At the PET-OMAD-S (machine-learned potential) level, β-trigermanium tetranitride ((0001)-plane biaxial strain: -1%) shows a volume of 12.2 Å³/atom.